Formula	System	Functional	Remark	Result
amorphous In-Ga-Zn-O (In:Ga:Zn = 1:2:1)	Ga atom (bonded to 5 O; to 4 O without the defect; 2.21 Å from the defect) at interstitial H (charge -1; as H on metal; nearest metals Zn at 1.6 Å, In at 2.2 Å, Ga at 2.2 Å, Ga at 3.3 Å and Zn at 3.6 Å)	DFT (r2SCAN)	such values missed their lab check; a learned potential made the glass; usually not the lowest form at this charge; includes a lasting rearrangement of the glass	⁷¹Ga QCC (C_Q) -22.5 MHz; asymmetry parameter η of the electric field gradient tensor 0.89
InGaZnO4 in a low-density amorphous state at 4.75 g/cm³	Ga atom (bonded to 5 O at 1.86 to 2.01 Å), defect-free, quenched sample 4	HSE06 on r2SCAN geometries	such values missed their lab check; a learned potential made the glass; the sign means little, as η is near 1	⁷¹Ga QCC (C_Q) -8.8 MHz